Relaxed structures from a DFT study of these cases:
- a Si dangling bond (backed by two N and one O) with added NH2 near the interface of Si4O5N2 on Si(001)
- a Si dangling bond (backed by two N and one O) near the interface of Si4O5N2 on Si(001)

They can include metastable forms and reference structures, such as a clean host or a free molecule. Learned potentials proposed many of the starting structures, and made any amorphous part.

A periodic cell (H7N23O54Si154), relaxed in r2SCAN:
238
Lattice="11.5491 0 0 0 11.5491 0 -0.5436 -0.5228 28.8671" pbc="T T T"
O 10.955 7.275 0.152
O 0.435 11.328 0.308
O 3.341 11.302 0.331
Si 10.341 11.4 0.503
Si 2.215 3.536 0.633
Si 9.335 3.825 0.554
O 5.172 6 0.593
Si 4.98 11.222 0.648
Si 4.597 7.511 0.662
Si 5.207 3.259 0.819
Si 9.514 7.425 1
Si 2.296 7.572 1.007
Si 1.883 11.332 1.127
Si 9.588 1.774 1.804
O 5.566 8.041 1.862
Si 5.49 5.209 2.036
Si 1.813 5.507 2.007
Si 9.578 9.56 1.954
Si 5.506 1.441 2.139
Si 1.862 1.815 2.225
Si 9.414 5.494 2.22
Si 5.553 9.634 2.305
Si 1.842 9.402 2.379
Si 7.606 1.71 3.257
Si 11.376 1.848 3.405
Si 11.43 5.544 3.424
Si 7.416 5.586 3.404
Si 7.641 9.634 3.388
Si 3.664 5.544 3.499
Si 11.359 9.442 3.51
Si 3.714 1.713 3.63
Si 3.703 9.548 3.749
Si 7.512 3.638 4.729
Si 7.514 7.592 4.698
Si 7.596 -0.078 4.811
Si 11.369 7.486 4.808
Si 11.376 11.438 4.777
Si 3.708 3.675 4.913
Si 11.394 3.691 4.856
Si 3.706 7.494 4.874
Si 3.648 11.437 5.05
Si 9.418 7.522 6.131
Si 9.488 -0.112 6.186
Si 1.755 3.675 6.237
Si 5.654 3.667 6.209
Si 9.427 3.694 6.158
Si 1.742 7.524 6.187
Si 5.651 7.545 6.177
Si 5.666 11.42 6.214
Si 1.674 11.429 6.253
Si 5.652 5.62 7.548
Si 9.424 5.623 7.536
Si 1.709 9.468 7.533
Si 5.619 9.475 7.542
Si 9.448 9.473 7.501
Si 1.725 1.776 7.612
Si 5.628 1.762 7.586
Si 9.459 1.788 7.565
Si 1.746 5.622 7.578
Si 3.68 1.754 8.917
Si 7.537 1.76 8.934
Si 3.699 5.632 8.912
Si 7.536 5.629 8.943
Si 11.353 5.63 8.926
Si 3.649 9.495 8.866
Si 7.538 9.49 8.898
Si 11.355 9.484 8.9
Si 11.363 1.78 8.957
Si 3.656 7.597 10.25
Si -0.184 -0.16 10.308
Si 3.652 -0.166 10.278
Si 7.517 -0.158 10.307
Si -0.183 3.697 10.295
Si 3.678 3.679 10.258
Si 7.516 3.682 10.268
Si -0.183 7.589 10.27
Si 7.527 7.587 10.268
Si 9.425 3.649 11.615
Si 1.762 3.666 11.635
Si 5.592 3.692 11.622
Si 1.739 7.568 11.649
Si 9.449 7.615 11.624
Si 5.581 7.667 11.601
Si 1.753 -0.163 11.682
Si 5.559 -0.152 11.652
Si 9.441 -0.147 11.675
Si 9.456 5.623 12.834
Si 5.532 5.704 12.839
Si 5.551 1.766 13.007
Si 1.736 5.598 12.96
Si 1.728 1.763 13.059
Si 9.421 1.766 13.054
Si 1.791 9.472 13.074
Si 5.604 9.533 13.099
Si 9.428 9.506 13.069
Si 7.499 5.776 14.052
Si -0.245 5.454 14.24
Si 3.684 5.695 14.291
Si -0.21 1.722 14.439
Si 7.457 1.735 14.386
Si 3.662 1.824 14.425
Si -0.172 9.437 14.386
Si 3.704 9.476 14.518
Si 7.534 9.638 14.512
Si 7.291 3.863 15.304
Si -0.165 7.385 15.514
Si 7.497 7.562 15.587
Si 3.583 3.829 15.719
Si -0.209 -0.228 15.806
Si 3.735 -0.085 15.811
Si 11.23 3.631 15.827
Si 3.719 7.493 15.862
Si 7.585 -0.005 16.064
Si 9.013 3.874 16.785
Si 5.575 4.461 16.805
Si 9.45 7.113 16.776
Si 1.656 6.912 16.892
Si 1.738 0.199 16.994
H 1.718 1.697 17
Si 1.658 4.415 16.997
Si 5.755 6.815 16.959
Si 5.552 -0.025 17.348
N 9.24 5.458 17.413
Si 9.641 -0.033 17.464
O 8.251 2.803 17.854
O 1.345 7.872 18.199
O 5.304 10.137 18.251
O 5.966 3.967 18.355
N 9.719 7.669 18.419
O 10.19 1.134 18.512
N 5.616 1.339 18.481
O 1.935 3.768 18.48
O 6.265 7.001 18.516
O 9.421 10.266 18.477
Si 6.833 2.625 18.658
Si 9.655 6.038 18.945
Si 1.805 -0.024 19.322
O 11.095 5.482 19.434
Si 9.342 8.968 19.438
O 3.372 8.688 19.573
Si 4.377 9.963 19.598
N 3.498 -0.084 19.691
Si 1.762 8.409 19.659
Si 4.482 1.339 19.841
N 1.002 1.545 19.867
Si 7.106 7.092 19.904
Si 10.825 1.354 20.003
Si 1.903 3.113 19.956
N 7.756 8.704 20.043
N 1.13 10.023 20.007
N 8.454 5.946 20.134
O 7.272 2.382 20.19
N 3.482 2.624 20.466
O 1.306 7.153 20.658
Si 0.418 5.743 20.783
O 10.333 9.07 20.777
O 7.437 -0.243 20.869
O 10.618 0.042 20.925
O 10.078 2.514 20.866
O 1.318 4.361 20.903
O 5.358 9.708 20.858
H 6.113 6.855 20.952
Si 6.964 9.775 21.111
Si -0.115 10.221 21.179
Si 6.917 1.241 21.321
N 5.221 1.224 21.436
Si 9.01 5.657 21.732
H 1.407 1.601 21.79
N 10.745 5.879 22.014
Si 3.773 1.959 22.135
O 8.627 4.172 22.247
Si 9.218 2.671 22.263
O 7.931 1.697 22.502
N 2.11 1.815 22.48
O 8.118 6.719 22.562
O 7.301 9.291 22.635
O 0.576 10.378 22.656
Si 7.251 7.828 23.337
H 1.741 1.778 23.412
O 5.674 7.407 23.386
O 10.195 2.391 23.517
O 4.22 2.008 23.733
H 1.258 4.69 23.709
Si 10.986 6.154 23.702
O 10.849 7.74 24.056
Si 1.101 10.876 24.146
H 7.109 4.369 24.335
N 0.885 5.439 24.282
O 3.277 8.08 24.345
O 2.635 -0.121 24.358
O 9.677 5.533 24.452
O 0.164 0.571 24.61
Si 4.749 7.495 24.709
Si 3.716 0.989 24.924
Si 10.543 1.648 24.91
N 7.875 7.745 24.931
N 0.939 9.474 25.113
N 7.143 4.942 25.167
Si 8.417 6.077 25.317
Si 10.964 8.744 25.33
O 4.633 6.009 25.39
O 9.851 9.906 25.419
O 4.997 0.185 25.474
Si 2.245 8.481 25.55
O 9.279 0.893 25.582
N 5.424 8.599 25.844
O 11.044 2.786 25.933
Si 1.383 5.517 25.938
O 3.099 1.891 26.13
Si 7.105 8.812 26.059
N 7.338 10.527 26.057
Si 5.77 5.121 26.173
O 1.849 7.044 26.196
Si 8.965 10.996 26.241
O 2.501 4.416 26.35
Si 6.006 -0.118 26.709
O 10.93 7.899 26.705
O 2.998 9.346 26.679
N 5.133 3.646 26.792
N 8.91 6.141 26.94
Si 3.437 3.248 26.992
N 0.042 5.236 26.992
Si 4.497 9.079 27.194
O 6.547 1.275 27.341
Si -0.369 3.596 27.321
O 6.333 6.005 27.425
Si 10.501 6.497 27.413
O 7.494 8.354 27.574
O 9.292 11.007 27.831
Si 6.108 2.735 27.939
N 5.155 10.503 27.92
Si 7.666 6.765 27.955
O 0.738 2.804 28.182
O 4.421 7.861 28.236
O 9.902 3.563 28.278
O 7.448 3.448 28.496
H 1.244 7.301 28.516
N 3.21 2.966 28.712

A periodic cell (H7N23O54Si154), relaxed in HSE06:
238
Lattice="11.5491 0 0 0 11.5491 0 -0.5436 -0.5228 28.8671" pbc="T T T"
O 10.889 7.238 0.173
O 0.376 11.342 0.321
O 3.286 11.311 0.338
Si 10.284 11.404 0.525
Si 2.193 3.54 0.648
Si 9.281 3.814 0.585
O 5.138 6.018 0.608
Si 4.927 11.24 0.627
Si 4.561 7.526 0.678
Si 5.178 3.276 0.818
Si 9.448 7.424 1.005
Si 2.261 7.572 1.042
Si 1.829 11.339 1.133
Si 9.554 1.773 1.837
O 5.542 8.064 1.859
Si 5.453 5.223 2.047
Si 1.789 5.504 2.033
Si 9.545 9.558 1.971
Si 5.475 1.45 2.131
Si 1.834 1.819 2.238
Si 9.356 5.497 2.238
Si 5.524 9.656 2.295
Si 1.808 9.414 2.394
Si 7.572 1.711 3.272
Si 11.352 1.855 3.423
Si 11.392 5.546 3.429
Si 7.373 5.591 3.431
Si 7.609 9.643 3.396
Si 3.638 5.552 3.517
Si 11.329 9.445 3.526
Si 3.695 1.72 3.635
Si 3.682 9.564 3.748
Si 7.49 3.638 4.745
Si 7.492 7.602 4.711
Si 7.579 -0.074 4.824
Si 11.351 7.486 4.817
Si 11.36 11.443 4.789
Si 3.699 3.679 4.923
Si 11.374 3.699 4.869
Si 3.696 7.509 4.879
Si 3.641 11.446 5.058
Si 9.403 7.527 6.141
Si 9.476 -0.106 6.197
Si 1.746 3.682 6.241
Si 5.642 3.669 6.227
Si 9.41 3.698 6.17
Si 1.734 7.531 6.189
Si 5.638 7.554 6.191
Si 5.658 11.425 6.227
Si 1.666 11.434 6.257
Si 9.419 5.628 7.548
Si 1.713 9.474 7.535
Si 9.448 9.478 7.511
Si 1.726 1.781 7.615
Si 5.629 1.765 7.601
Si 9.457 1.792 7.576
Si 1.75 5.628 7.58
Si 5.653 5.627 7.56
Si 5.621 9.482 7.556
Si 3.683 1.757 8.924
Si 7.542 1.764 8.949
Si 3.703 5.639 8.919
Si 11.361 5.636 8.925
Si 3.653 9.502 8.871
Si 7.544 9.496 8.912
Si 11.363 9.491 8.902
Si 11.37 1.784 8.96
Si 7.537 5.635 8.96
Si -0.162 -0.156 10.311
Si 3.668 -0.162 10.285
Si 7.534 -0.153 10.324
Si -0.162 3.703 10.292
Si 3.694 3.683 10.261
Si 7.531 3.685 10.285
Si -0.161 7.594 10.269
Si 3.67 7.605 10.254
Si 7.542 7.595 10.285
Si 1.783 3.669 11.636
Si 5.604 3.689 11.634
Si 9.455 3.655 11.617
Si 9.481 7.624 11.626
Si 5.591 7.678 11.61
Si 1.775 -0.16 11.689
Si 5.575 -0.149 11.663
Si 9.471 -0.142 11.68
Si 1.759 7.577 11.653
Si 9.501 5.63 12.833
Si 5.551 5.709 12.838
Si 5.568 1.765 13.027
Si 1.775 5.604 12.954
Si 1.765 1.768 13.06
Si 9.476 1.773 13.055
Si 1.818 9.477 13.084
Si 5.623 9.541 13.116
Si 9.476 9.512 13.074
Si 7.533 5.788 14.027
Si -0.193 5.468 14.238
Si 3.714 5.692 14.3
Si 7.506 1.741 14.361
Si -0.13 9.464 14.412
Si -0.152 1.717 14.451
Si 3.679 1.808 14.456
Si 3.722 9.492 14.538
Si 7.578 9.638 14.497
Si 7.36 3.874 15.274
Si -0.106 7.398 15.516
Si 7.549 7.559 15.572
Si 3.634 3.826 15.729
Si -0.232 3.643 15.812
Si -0.109 -0.205 15.852
Si 3.692 -0.087 15.868
Si 3.754 7.493 15.86
Si 7.66 0.001 16.018
Si 9.107 3.887 16.729
Si 5.649 4.458 16.78
Si 9.506 7.098 16.757
Si 5.803 6.809 16.931
Si 1.702 6.919 16.914
Si 1.726 4.427 17.023
H 1.76 1.674 17.104
Si 5.622 -0.037 17.247
Si 1.757 0.172 17.213
N 9.325 5.449 17.403
Si 9.707 -0.026 17.459
O 8.358 2.796 17.773
O 5.493 10.09 18.136
O 1.39 7.854 18.239
O 6.074 3.962 18.324
N 5.729 1.361 18.357
N 9.775 7.654 18.396
O 9.469 10.252 18.444
O 10.237 1.122 18.538
O 2.002 3.819 18.526
O 6.311 6.986 18.489
Si 6.952 2.619 18.574
Si 9.722 6.033 18.938
N 3.689 -0.098 19.423
Si 9.392 8.956 19.398
Si 4.51 9.936 19.437
O 11.152 5.487 19.469
O 3.467 8.687 19.48
Si 1.966 0.016 19.673
Si 4.603 1.336 19.681
Si 1.863 8.392 19.683
N 1.034 1.617 19.941
Si 7.159 7.072 19.868
Si 10.885 1.349 20.02
Si 1.935 3.118 19.979
N 7.818 8.674 20.012
O 7.401 2.319 20.094
N 8.507 5.94 20.117
N 1.274 9.971 20.169
N 3.511 2.542 20.467
O 1.401 7.128 20.686
O 10.382 9.04 20.733
O 7.572 -0.3 20.845
Si 0.471 5.747 20.817
O 5.428 9.711 20.756
O 10.716 0.007 20.903
O 10.113 2.473 20.906
H 6.159 6.843 20.915
O 1.373 4.357 20.966
Si 7.021 9.742 21.062
Si 7.039 1.19 21.218
Si -0.084 10.164 21.202
N 5.352 1.14 21.284
N 2.58 0.353 21.695
Si 9.026 5.66 21.723
Si 3.852 1.601 21.93
N 10.762 5.899 22.03
H 2.842 11.012 22.106
H 1.751 0.655 22.193
O 8.651 4.169 22.221
Si 9.23 2.669 22.267
O 7.942 1.689 22.459
O 8.083 6.687 22.554
O 7.28 9.252 22.598
O 0.453 10.322 22.747
Si 7.2 7.799 23.311
O 5.609 7.42 23.369
O 3.836 1.918 23.523
O 10.137 2.402 23.571
H 1.319 4.822 23.701
Si 10.944 6.158 23.727
O 10.768 7.734 24.105
Si 0.936 10.839 24.236
H 7.061 4.365 24.331
N 0.834 5.451 24.325
O 2.459 -0.125 24.391
O 3.196 8.067 24.361
O 9.627 5.526 24.451
O 0.022 0.536 24.673
Si 4.684 7.495 24.695
Si 3.545 0.995 24.878
N 7.801 7.732 24.916
Si 10.438 1.647 24.961
N 7.094 4.938 25.16
N 0.844 9.444 25.192
Si 8.365 6.075 25.31
O 4.884 0.243 25.385
O 4.591 6.008 25.369
Si 10.868 8.719 25.39
O 9.761 9.885 25.485
O 9.168 0.89 25.614
Si 2.173 8.463 25.581
N 5.35 8.601 25.83
O 10.945 2.759 26
Si 1.325 5.52 25.976
Si 7.031 8.81 26.037
N 7.24 10.532 26.032
O 3.035 1.957 26.067
Si 5.724 5.129 26.163
O 1.799 7.039 26.25
Si 8.865 10.994 26.276
O 2.459 4.445 26.386
Si 5.891 -0.101 26.639
O 2.938 9.346 26.679
N 5.087 3.659 26.785
O 10.866 7.877 26.757
N 8.85 6.138 26.936
Si 3.395 3.269 26.995
N -0.019 5.222 27.011
Si 4.435 9.08 27.19
O 6.436 1.282 27.276
Si -0.42 3.588 27.365
O 6.283 6.011 27.415
Si 10.436 6.469 27.44
O 7.434 8.358 27.548
Si 6.061 2.734 27.922
Si 7.612 6.776 27.943
N 5.067 10.53 27.877
O 9.189 11.005 27.865
O 0.708 2.809 28.203
O 4.369 7.881 28.248
O 9.882 3.584 28.356
O 7.427 3.391 28.476
H 1.192 7.282 28.555
N 3.179 2.962 28.707

A periodic cell (H7N23O54Si154), relaxed in HSE06:
238
Lattice="11.5491 0 0 0 11.5491 0 -0.5436 -0.5228 28.8671" pbc="T T T"
O 10.956 7.264 0.15
O 0.428 11.331 0.334
O 3.334 11.297 0.351
Si 10.337 11.4 0.526
Si 2.216 3.544 0.643
Si 9.336 3.814 0.56
O 5.171 6.008 0.614
Si 4.596 7.516 0.686
Si 4.972 11.22 0.655
Si 5.194 3.268 0.826
Si 9.518 7.422 0.996
Si 2.296 7.569 1.035
Si 1.879 11.333 1.144
Si 9.592 1.773 1.824
O 5.564 8.046 1.883
Si 1.818 5.504 2.03
Si 9.582 9.555 1.966
Si 5.5 1.445 2.142
Si 5.485 5.213 2.051
Si 1.866 1.819 2.235
Si 9.415 5.492 2.222
Si 5.55 9.638 2.318
Si 1.84 9.404 2.397
Si 7.603 1.71 3.263
Si 11.38 1.85 3.417
Si 11.428 5.542 3.434
Si 7.418 5.584 3.411
Si 7.642 9.633 3.395
Si 3.664 5.547 3.517
Si 11.358 9.441 3.526
Si 3.716 1.715 3.64
Si 3.703 9.552 3.761
Si 7.513 3.636 4.736
Si 7.515 7.591 4.703
Si 7.597 -0.077 4.816
Si 11.369 7.483 4.817
Si 11.377 11.439 4.785
Si 3.711 3.675 4.924
Si 11.394 3.692 4.866
Si 3.707 7.497 4.886
Si 3.649 11.441 5.06
Si 9.418 7.522 6.136
Si 9.488 -0.11 6.19
Si 1.757 3.676 6.243
Si 5.657 3.667 6.216
Si 9.426 3.693 6.163
Si 1.742 7.525 6.194
Si 5.654 7.546 6.184
Si 5.669 11.421 6.218
Si 1.673 11.43 6.26
Si 9.424 5.623 7.54
Si 1.71 9.469 7.536
Si 5.621 9.476 7.546
Si 9.449 9.474 7.503
Si 1.725 1.776 7.617
Si 5.631 1.762 7.59
Si 9.46 1.788 7.569
Si 1.747 5.622 7.583
Si 5.654 5.621 7.552
Si 3.682 1.754 8.918
Si 7.539 1.76 8.937
Si 3.701 5.633 8.914
Si 7.537 5.631 8.945
Si 11.354 5.631 8.927
Si 3.651 9.496 8.866
Si 7.541 9.492 8.899
Si 11.355 9.486 8.901
Si 11.364 1.781 8.96
Si 3.657 7.599 10.249
Si -0.182 -0.159 10.309
Si 3.654 -0.166 10.278
Si 7.519 -0.158 10.309
Si -0.181 3.698 10.294
Si 3.68 3.679 10.257
Si 7.519 3.683 10.267
Si -0.181 7.591 10.269
Si 7.529 7.588 10.268
Si 1.764 3.668 11.632
Si 5.595 3.691 11.617
Si 9.427 3.651 11.612
Si 1.74 7.57 11.647
Si 9.451 7.619 11.621
Si 5.582 7.67 11.597
Si 1.755 -0.162 11.681
Si 5.561 -0.153 11.65
Si 9.444 -0.145 11.675
Si 9.461 5.625 12.827
Si 5.533 5.703 12.829
Si 5.554 1.767 13.003
Si 9.424 1.77 13.049
Si 1.739 5.601 12.955
Si 1.73 1.766 13.053
Si 1.792 9.473 13.072
Si 5.606 9.533 13.097
Si 9.429 9.508 13.066
Si 7.501 5.778 14.037
Si -0.241 5.459 14.233
Si 3.689 5.694 14.281
Si -0.207 1.728 14.432
Si 7.46 1.736 14.379
Si 3.664 1.825 14.418
Si -0.172 9.439 14.383
Si 3.705 9.474 14.512
Si 7.535 9.639 14.508
Si 7.296 3.868 15.29
Si -0.161 7.386 15.512
Si 7.501 7.557 15.573
Si 3.586 3.83 15.707
Si -0.21 -0.22 15.796
Si 3.732 -0.084 15.801
Si 11.232 3.639 15.816
Si 3.728 7.487 15.849
Si 7.584 -0.001 16.056
Si 9.014 3.879 16.775
Si 5.58 4.463 16.788
Si 9.449 7.106 16.767
Si 5.764 6.813 16.95
Si 1.667 6.908 16.879
Si 1.736 0.215 16.98
H 1.717 1.714 16.969
Si 1.662 4.415 16.985
Si 5.546 -0.019 17.338
N 9.246 5.457 17.413
Si 9.641 -0.028 17.456
O 8.245 2.8 17.828
O 1.373 7.861 18.191
O 5.301 10.147 18.24
O 5.965 3.962 18.332
N 9.707 7.671 18.405
O 10.188 1.13 18.512
N 5.61 1.344 18.464
O 1.931 3.771 18.469
O 6.279 7.005 18.502
O 9.422 10.264 18.455
Si 6.831 2.624 18.638
Si 9.652 6.047 18.943
Si 1.807 -0.016 19.308
O 11.09 5.499 19.438
Si 9.344 8.975 19.424
Si 1.775 8.41 19.648
O 3.38 8.697 19.571
Si 4.379 9.975 19.589
N 3.499 -0.074 19.673
Si 4.481 1.349 19.825
N 1.004 1.55 19.854
Si 1.903 3.12 19.946
Si 7.113 7.105 19.894
Si 10.829 1.35 19.999
N 7.762 8.717 20.036
N 1.143 10.025 19.991
N 8.457 5.962 20.135
O 7.274 2.375 20.166
N 3.481 2.629 20.454
O 1.312 7.161 20.65
Si 0.419 5.756 20.779
O 10.345 9.074 20.751
O 5.361 9.722 20.844
O 7.437 -0.24 20.882
O 10.637 0.037 20.916
O 10.083 2.495 20.877
O 1.317 4.371 20.889
H 6.114 6.873 20.94
Si 6.963 9.779 21.107
Si -0.1 10.216 21.165
Si 6.914 1.248 21.306
N 5.219 1.234 21.415
Si 9.014 5.668 21.731
H 1.427 1.588 21.75
N 10.749 5.897 22.014
Si 3.775 1.956 22.119
O 8.647 4.176 22.232
Si 9.216 2.67 22.263
O 7.914 1.716 22.489
N 2.116 1.799 22.451
O 8.106 6.714 22.563
O 7.289 9.282 22.627
O 0.586 10.366 22.645
Si 7.238 7.824 23.334
H 1.74 1.752 23.378
O 5.663 7.408 23.39
O 10.166 2.381 23.534
O 4.216 1.996 23.716
H 1.27 4.719 23.696
Si 10.98 6.161 23.705
O 10.84 7.742 24.072
Si 1.095 10.869 24.138
H 7.111 4.364 24.348
N 0.873 5.438 24.286
O 2.62 -0.111 24.358
O 9.666 5.541 24.442
O 3.275 8.069 24.355
O 0.147 0.556 24.591
Si 4.748 7.491 24.718
Si 3.713 0.99 24.917
Si 10.534 1.632 24.916
N 7.859 7.745 24.93
N 0.939 9.469 25.11
N 7.144 4.943 25.174
Si 8.412 6.085 25.312
Si 10.965 8.74 25.345
O 4.643 6.007 25.399
O 4.985 0.177 25.472
O 9.846 9.89 25.458
O 9.281 0.875 25.601
Si 2.241 8.47 25.554
O 11.046 2.759 25.946
Si 1.375 5.51 25.938
N 5.415 8.596 25.855
O 3.112 1.901 26.122
Si 7.095 8.811 26.063
N 7.33 10.525 26.072
Si 5.777 5.122 26.182
O 1.844 7.034 26.198
O 2.497 4.414 26.349
Si 8.958 10.987 26.268
Si 5.988 -0.123 26.712
O 10.948 7.889 26.714
O 2.99 9.328 26.687
N 5.135 3.651 26.803
N 8.914 6.152 26.932
Si 3.438 3.253 26.992
N 0.033 5.223 26.988
Si 4.488 9.072 27.206
O 6.516 1.271 27.345
Si -0.378 3.585 27.325
O 6.344 5.999 27.436
Si 10.504 6.491 27.413
O 7.49 8.351 27.573
Si 6.097 2.731 27.949
N 5.139 10.5 27.926
O 9.28 11.004 27.858
Si 7.675 6.767 27.951
O 0.724 2.814 28.207
O 9.886 3.551 28.271
O 4.414 7.868 28.262
O 7.44 3.419 28.52
H 1.25 7.28 28.54
N 3.203 2.974 28.712
